When the point defect Al_Ga (next to 8 Ga, 2 Mg and 2 Zn) in MgZnGa6 (P4/mmm) (substituted fraction x = 1/24) is calculated with DFT-PBEsol, the substitution energy E_sub is 0.1 eV.

We ran SG4 on the point defect Hg_Au (site 1 of 2) in La2Au3Ag (Fmmm) (substituted fraction x = 1/18) (remark: doubtful: it includes the strain energy of another functional's geometry) and found that its substitution energy E_sub is 0.2 eV.

When Sb substituting for Te (site 5 of 5) in Sn4Ge2STe5 (P3m1) (1 in 20) is calculated with r2SCAN+rVV10, the substitution energy E_sub is 0.4 eV.

We ran DFT-PBEsol on Ag substituting for Cu in Sc4PtCu2Al (R-3m) (1 in 8) and found that its substitution energy E_sub is 0.0 eV.

When the point defect Au_Cu in Ca3Pt3Cu (Cmcm) (substituted fraction x = 1/6) is calculated with optPBE-vdW (remark: doubtful: it includes the strain energy of another functional's geometry), the substitution energy E_sub is -0.4 eV.

When the point defect Sr_Ba (6-fold site) in Ba3Mg2As4 (C2/m) (substituted fraction x = 1/12) is calculated with DFT-r2SCAN, the substitution energy E_sub is 0.0 eV.

When the point defect Al_Hg in BeHgS2 (R3m) (substituted fraction x = 1/13) is calculated with DFT-r2SCAN (remark: doubtful), the substitution energy E_sub is -1.8 eV.

When Mo substituting for V (next to 8 V) in V7Co (Im-3m) (1 in 28) is calculated with r2SCAN+rVV10, the substitution energy E_sub is -0.3 eV.

When Ba substituting for Y in KYSiS4 (P21) (1 in 4) is calculated with r2SCAN+D3(BJ), the substitution energy E_sub is 2.3 eV.

When the point defect Cr_Ti (11-fold site) in omega-titanium (substituted fraction x = 1/36) is calculated with DFT-HSE06, the substitution energy E_sub is 2.0 eV.

We ran LAK on the point defect Na_K in K2LiAlH6 (Fm-3m) (substituted fraction x = 1/8) and found that its substitution energy E_sub is 0.4 eV.

When S substituting for Se (site 1 of 4) in Pt5Se8Te2 (P-1) (1 in 16) is calculated with HSE06+D3(BJ), the substitution energy E_sub is 0.0 eV.